Task: estimate the r2SCAN+rVV10 result for a film of Pm-3m CoAl(100) on P-43m Cu3NbSe4(100), lattice match 2.
Answer: minimum interfacial distance 2.34 Å and interface dipole Δ -0.448 eV